{"formula": "hydrogenated amorphous silicon, with 10% H (modelled as H12Si108)", "case": "reaction Si-Si + HBr → Si-Br + H-Si of one molecule with one Si-Si bond, at one 2.43 Å bond picked for a low transition state, with the attacked Si bonded to 4 Si, and the leaving Si to 4 Si at angles of 94°, 104° and 126° to the bond", "xc": "r²SCAN on r²SCAN+rVV10 geometries", "remark": "barely checked against measurements; a learned potential made the glass; probably about 0.2 eV too low, to judge by coupled cluster on molecules", "barrier to reaction from the molecule's energetically most favourable state beside the bond [eV]": 0.37}
{"formula": "monoclinic ZrO2(-111) surface, hydroxylated to 2.3 terminal OH nm⁻² and 2.3 bridging OH nm⁻², with 2.3 H2O nm⁻²", "case": "reaction O-H* + ZrCp(NMe2)3 → O-Zr(C5H5)(NMe2)2* + HNMe2 (first ligand exchange), 1.33 nm² surface cell", "xc": "ωB97M-V//r²SCAN+rVV10", "remark": "r2SCAN+rVV10 missed its lab check on barriers; a lower path may exist", "energy barrier measured from the adsorbed state [eV]": 0.16, "apparent activation energy (TS relative to the separated reactants) [eV]": -0.99, "backward barrier from the adsorbed products [eV]": 0.50}
{"formula": "α-quartz SiO2(10-10) at a vicinal silanol density of 7.6 nm⁻²", "case": "reaction O-H* + InMe3 → O-InMe2* + CH4 (first ligand exchange), 1.31 nm² surface cell", "xc": "ωB97M-V//r²SCAN+rVV10 with a CCSD(T) cluster correction", "remark": "r2SCAN+rVV10 missed its lab check on barriers", "energy barrier measured from the adsorbed state [eV]": 0.61, "apparent activation energy (TS relative to the separated reactants) [eV]": -0.18, "backward barrier from the adsorbed products [eV]": 2.11, "overall energy barrier including desorption (largest rise from any state to a later one) [eV]": 0.61}
{"formula": "otherwise Cl-covered Si(001)-2×1", "case": "reaction F* + H* → HF(g) (recombinative desorption) at the two atoms of one dimer (Si-F and Si-H), 2.36 nm² cell", "xc": "RPBE//r²SCAN+rVV10", "remark": "r2SCAN+rVV10 missed its lab check on barriers; the saddle may be that of another motion", "energy barrier [eV]": 2.58, "backward activation energy from the adsorbed product complex [eV]": 0.08, "overall energy barrier including desorption (largest rise from any state to a subsequent one) [eV]": 2.66}
{"formula": "bare Ge(100), with buckled dimers (p(2×2))", "case": "reaction MeOH → OMe* + H* (dissociative adsorption), 1.28 nm² cell", "xc": "RPBE//r²SCAN+rVV10", "remark": "r2SCAN+rVV10 missed its lab check on barriers", "energy barrier measured from the adsorbed state [eV]": 0.86, "apparent activation energy (TS relative to the separated reactants) [eV]": 0.73, "backward reaction barrier [eV]": 1.10}
{"formula": "otherwise H-covered cubic SiC(001)-2×1 (3C polytype)", "case": "reaction SiH3Cl(g) → SiH3* + Cl* (dissociative adsorption) at the two atoms of one dimer (bare Si and bare Si), 1.52 nm² surface cell", "xc": "r²SCAN+rVV10", "remark": "this method missed its lab check on barriers; no saddle was found; the barrier from the intact adsorbed state is unknown", "activation barrier relative to the start of the reaction pathway [eV]": 0.00}
{"formula": "amorphous InGaZnO4 with 6.9 OH per nm²", "case": "reaction O-H* + ZrCl4 → O-ZrCl3* + HCl (first ligand exchange), 1.16 nm² cell", "xc": "RPBE//r²SCAN+rVV10", "remark": "r2SCAN+rVV10 missed its lab check on barriers; a higher saddle may lie on the way; one patch of a glass that a learned potential made; other bonds change too", "reaction barrier with respect to the adsorbed initial state [eV]": 0.97, "ΔE‡ relative to separated reactants [eV]": 0.01, "backward activation energy from the adsorbed product complex [eV]": 0.17, "overall energy barrier including desorption (largest rise from any state to a subsequent one) [eV]": 0.97}
{"formula": "clean GaN(0001) with N adatoms, strained by −3.0% in its plane", "case": "reaction 2 N (adatoms) → N2(g) (desorption of a group V dimer) at two adatoms in neighbouring hollows (bare N and bare N), not counting the cost of moving one adatom there from the 2×2 pattern, 0.99 nm² cell", "xc": "r²SCAN+rVV10", "remark": "not checked against measurements; a spin crossing wasn't calculated; its electronic state is in doubt; the forward barrier counts from a state in which a bond has already changed", "activation energy referenced to an intermediate [eV]": 2.95}
{"formula": "β-Si3N4(0001) terminated with 6.0 NH2 and 6.0 NH groups per nm²", "case": "reaction N-H* + Ge(OMe)4 → N-Ge(OMe)3* + MeOH (first ligand exchange), 1.50 nm² supercell", "xc": "RPBE//r²SCAN+rVV10", "remark": "r2SCAN+rVV10 missed its lab check on barriers", "reaction barrier with respect to the adsorbed initial state [eV]": 0.73, "ΔE‡ relative to separated reactants [eV]": 1.40, "backward activation energy from the adsorbed product complex [eV]": 0.66, "overall energy barrier including desorption (largest rise from any state to a subsequent one) [eV]": 1.40}
{"formula": "otherwise bare GaAs(110)", "case": "reaction Ga(C2H5)2* → GaC2H5* + H* + C2H4(g) (β-hydride elimination; the group's β H atom goes to a surface Ga atom that is three or more bonds from its site) at two bonded surface atoms (Ga-H and As-Ga(C2H5)2), 1.35 nm² surface cell", "xc": "ωB97M-V//r²SCAN+rVV10", "remark": "not checked against measurements", "reaction barrier [eV]": 1.60, "backward barrier from the adsorbed products [eV]": 0.73, "overall energy barrier including desorption (largest rise from any state to a later one) [eV]": 1.60}
{"formula": "hydroxylated wurtzite ZnO(10-10), with 3.0 terminal OH, 3.0 bridging OH and 3.0 H2O per nm²", "case": "etch step *Zn + *OH + HF(g) + H2O(g) → *Zn-F + H2O(g) + H2O(g) (HF turning OH into H2O, with H2O as the proton's relay), 1.34 nm² surface cell", "xc": "r²SCAN+rVV10", "remark": "not checked against measurements", "activation energy Ea with respect to the adsorbed reactant state [eV]": 0.24, "E(TS) − E(separated reactants) [eV]": -1.19, "backward barrier from the surface-bound products [eV]": 0.30, "overall energy barrier (largest increase from any state to a subsequent one, including desorption) [eV]": 1.16}
{"formula": "GeS2 (amorphous)", "case": "reaction S-S + HCl → S-Cl + H-S of one molecule with one S-S bond, at the bond with the lowest TS energy found", "xc": "rev-vdW-DF2 on r²SCAN+rVV10 geometries", "remark": "barely checked against measurements; a learned potential made the glass; probably about 0.2 eV too low, to judge by coupled cluster on molecules; the molecule may have easier ways to react; a higher saddle may lie on the way", "barrier to reaction from the molecule's energetically most favourable state beside the bond [eV]": 1.05}
{"formula": "clean (010) face of β-Ga2O3", "case": "reaction TiCl4 → TiCl3* + Cl* (dissociative adsorption), 1.37 nm² surface cell", "xc": "RPBE//r²SCAN+rVV10", "remark": "r2SCAN+rVV10 missed its lab check on barriers; a higher saddle may lie on the way; a lower path may exist; other bonds change too; the saddle covers only a later part of the step", "activation barrier relative to the start of the reaction pathway [eV]": 0.00, "apparent activation energy (TS relative to the separated reactants) [eV]": -1.44}
{"formula": "bixbyite-structure In2O3(111) fluorinated to 3.4 F per nm²", "case": "ligand transfer F* + Si(CH3)3(NMe2) → NMe2* + SiF(CH3)3, which hands NMe2 to a top In atom (originally bonded to 3 O and 3 F), 1.78 nm² surface cell", "xc": "RPBE//r²SCAN+rVV10", "remark": "r2SCAN+rVV10 missed its lab check on barriers; a higher saddle may lie on the way; the barrier may be largely the molecule's release from another site; the reagent may bind far more strongly at the surface's O", "energy barrier from the adsorbed state [eV]": 2.15}
{"formula": "ZnF2(110)", "case": "ligand transfer F* + SiBr4 → Br* + SiFBr3, which hands Br to a top Zn atom (originally bonded to 5 F), 1.65 nm² cell", "xc": "r²SCAN+rVV10", "remark": "this method missed its lab check on barriers", "energy barrier from the adsorbed state [eV]": 0.70, "energy of the transition state relative to the isolated reactants [eV]": -0.25, "backward barrier from the adsorbed product state [eV]": 1.14}
{"formula": "H-covered GaN(0001), with one Sc atom in the nearest like top site that isn't bonded to the site", "case": "reaction H* + H* → H2(g) (recombinative desorption) at two neighbouring top atoms (Ga-H and Ga-H), 3/4 ML H, 1.05 nm² supercell", "xc": "HSE06-D3(BJ)//r²SCAN+rVV10", "remark": "r2SCAN+rVV10 missed its lab check on barriers; the saddle may be that of another motion", "activation energy referenced to an intermediate [eV]": 3.25, "Ea,rev (from an intermediate) [eV]": 0.11}
{"formula": "SiN:H (Si-rich, amorphous, H content 13 at.%, model Si52N56H16)", "case": "reaction Si-H + HCl → Si-Cl + H2 of one molecule with one Si-H bond, at the bond with the lowest TS energy found", "xc": "PBE0-D3(BJ) on r²SCAN+rVV10 geometries", "remark": "barely checked against measurements; the glass is a bond-switching model; probably about 0.2 eV too low, to judge by coupled cluster on molecules; the molecule may have easier ways to react", "barrier to reaction from the molecule's energetically most favourable state beside the bond [eV]": 0.59}
{"formula": "AlN(10-10) terminated by Al–OH and N–H groups (one per surface Al and N, respectively)", "case": "reaction O-H* + AlMe3 → O-AlMe2* + CH4 (first ligand exchange), 0.93 nm² supercell", "xc": "r²SCAN+rVV10", "remark": "this method missed its lab check on barriers", "reaction barrier with respect to the adsorbed initial state [eV]": 0.65, "ΔE‡ relative to separated reactants [eV]": -0.83, "backward activation energy from the adsorbed product complex [eV]": 2.23}
{"formula": "bare Pt(111)", "case": "reaction C5H5* → C5H4* + H* (ligand's decomposition on a metal; following CpH → C5H5* + H), 1.07 nm² cell", "xc": "RPBE//r²SCAN+rVV10", "remark": "its electronic state is in doubt", "reaction barrier [eV]": 1.33, "backward reaction barrier [eV]": 0.47}
{"formula": "otherwise bare InP(110)", "case": "reaction AsHC(CH3)3* → AsH* + H* + CH2C(CH3)2(g) (β-hydride elimination; the group's β H atom goes to a surface P atom that is bonded to its site) at two bonded surface atoms (In-AsHC(CH3)3 and P-H), 1.47 nm² surface cell", "xc": "r²SCAN+rVV10", "remark": "not checked against measurements; a lower path may exist", "reaction barrier [eV]": 2.67, "backward barrier from the adsorbed products [eV]": 1.01}
{"formula": "(10-14)-oriented CoCl2 surface", "case": "ligand transfer Cl* + H(Me2amd) → Me2amd* + HCl (Me2amd = N,N'-dimethylacetamidinate), which hands Me2amd to a top Co atom (originally bonded to 5 Cl), 1.49 nm² surface cell", "xc": "rev-vdW-DF2//r²SCAN+rVV10", "remark": "r2SCAN+rVV10 missed its lab check on barriers; a lower path may exist; its electronic state is in doubt; the saddle may be that of another motion", "energy barrier from the adsorbed state [eV]": 1.59, "energy of the transition state relative to the isolated reactants [eV]": 0.16, "backward barrier from the adsorbed product state [eV]": 0.01}
{"formula": "(2×1)-reconstructed Si0.5Ge0.5(100) surface with each dimer atom terminated by one chlorine atom", "case": "etch step (*Si)GeCl3 → *SiCl + GeCl2(g) (GeCl2 leaving; once the site has reacted with 2 HCl), Ge site with initial bond lengths Ge–Cl 2.15, 2.15, 2.15 Å and Ge–Si 2.43 Å, 2.15 and 2.43 Å bonds cleaved, 1.22 nm² cell", "xc": "HSE06-D3(BJ)//r²SCAN+rVV10 with a ωB97M-V cluster correction", "remark": "r2SCAN+rVV10 missed its lab check on barriers; includes the strain of a crowded layer; one random arrangement of the alloy", "activation barrier [eV]": 1.00}
{"formula": "(110) face of GaSb with no preadsorbed species", "case": "etch step *GaBr + HBr(g) → *GaBr-Br + H (on 1 Sb), where Br is shared with Ga (HBr splitting its H-Br bond; once the site has reacted with 1 HBr), 1.58 nm² surface cell", "xc": "HSE06-D3(BJ)//r²SCAN+rVV10", "remark": "not checked against measurements; a barrierless path may exist; a higher saddle may lie on the way; the molecule first splits at other atoms; the saddle covers only a later part of the step", "Ea from the start of the path [eV]": 1.04, "E(TS) − E(separated reactants) [eV]": -0.23}
{"formula": "Nb(110) with its terrace covered by 7.3 F per nm²", "case": "etch step *NbF3 + *F → NbF4(g) (the Nb is an adatom, and takes F from the terrace), 1.23 nm² surface cell", "xc": "RPBE//r²SCAN+rVV10", "remark": "not checked against measurements; the saddle may be that of another motion", "activation energy Ea [eV]": 0.39, "backward barrier from the adsorbed product state [eV]": 0.45}
{"formula": "(-111)-oriented HfF4 surface", "case": "ligand transfer F* + Si(CH3)4 → CH3* + SiF(CH3)3, which hands CH3 to a top Hf atom (originally bonded to 6 F), 1.78 nm² surface cell", "xc": "HSE06-D3(BJ)//r²SCAN+rVV10", "remark": "r2SCAN+rVV10 missed its lab check on barriers", "energy barrier from the adsorbed state [eV]": 1.46, "energy of the transition state relative to the isolated reactants [eV]": 0.99, "backward barrier from the adsorbed product state [eV]": 0.87, "overall barrier including desorption (largest rise from any state to a later one) [eV]": 1.46}
{"formula": "hydroxylated anatase TiO2(001) (4.7 terminal OH nm⁻²)", "case": "reaction OH* + H2O2 → OOH* + H2O (surface group's replacement), 1.28 nm² surface cell", "xc": "rev-vdW-DF2//r²SCAN+rVV10", "remark": "not checked against measurements; a higher saddle may lie on the way", "energy barrier measured from the adsorbed state [eV]": 0.71, "apparent activation energy (TS relative to the separated reactants) [eV]": -0.11, "backward barrier from the adsorbed products [eV]": 0.42, "overall energy barrier including desorption (largest rise from any state to a later one) [eV]": 0.81}
{"formula": "(01-12)-oriented InF3 surface", "case": "ligand transfer F* + SiBr4 → Br* + SiFBr3, which hands Br to a top In atom (originally bonded to 6 F), 1.17 nm² surface cell", "xc": "ωB97M-V//r²SCAN+rVV10", "remark": "r2SCAN+rVV10 missed its lab check on barriers", "energy barrier from the adsorbed state [eV]": 0.28, "energy of the transition state relative to the isolated reactants [eV]": -0.21, "backward barrier from the adsorbed product state [eV]": 1.11}
{"formula": "otherwise H-saturated Ge(001)(2×1)", "case": "reaction GeCl4(g) → GeCl3* + Cl* (dissociative adsorption; GeCl3 goes to the Ge atom and Cl to the Sn atom) at the two atoms of one dimer (bare Ge and bare Sn), 2.56 nm² surface cell", "xc": "rev-vdW-DF2//r²SCAN+rVV10", "remark": "r2SCAN+rVV10 missed its lab check on barriers; the saddle covers only part of the step", "energy barrier measured from the adsorbed state [eV]": 0.17, "apparent activation energy (TS relative to the separated reactants) [eV]": -0.26}
{"formula": "monoclinic HfO2(-111) surface, hydroxylated to 2.3 terminal OH nm⁻² and 2.3 bridging OH nm⁻², with 2.3 H2O nm⁻²", "case": "reaction O-H* + InMe3 → O-InMe2* + CH4 (first ligand exchange), 1.31 nm² surface cell", "xc": "rev-vdW-DF2//r²SCAN+rVV10", "remark": "r2SCAN+rVV10 missed its lab check on barriers; other bonds change too", "energy barrier measured from the adsorbed state [eV]": 0.55, "overall energy barrier including desorption (largest rise from any state to a later one) [eV]": 0.55}
{"formula": "(110)-oriented GaP with a clean surface", "case": "etch step *PH + HF(g) → F (on 1 Ga) + *PH-H (HF splitting its H-F bond; once the site has reacted with 1 HF), 1.25 nm² surface cell", "xc": "rev-vdW-DF2//r²SCAN+rVV10", "remark": "not checked against measurements; a higher saddle may lie on the way", "energy barrier from the adsorbed state [eV]": 1.23, "energy of the transition state relative to the isolated reactants [eV]": 0.31, "backward reaction barrier [eV]": 0.25}
{"formula": "Y2Si2O7 (amorphous)", "case": "reaction Si-O + HF → Si-F + H-O of one molecule with one Si-O bond, at the bond with the lowest TS energy found", "xc": "r²SCAN+rVV10", "remark": "barely checked against measurements; a learned potential made the glass; probably about 0.2 eV too low, to judge by coupled cluster on molecules; the search is unsure in glasses with a metal; the molecule may have easier ways to react; the attacked bond doesn't fully break; includes the molecule's move from another atom, where it may react more easily", "barrier to reaction from the molecule's energetically most favourable state beside the bond [eV]": 0.23}
{"formula": "Si(001)-(2×1) with H on the surrounding sites and one subsurface P atom right under the reaction site", "case": "reaction SiH2Cl2(g) → SiH2Cl* + Cl* (dissociative adsorption) at the two atoms of one dimer (bare Si and bare Si), 2.36 nm² surface cell", "xc": "r²SCAN+rVV10", "remark": "this method missed its lab check on barriers; a lower path may exist", "energy barrier measured from the adsorbed state [eV]": 0.24, "ΔE‡_overall, largest rise from any state to a subsequent one [eV]": 0.24}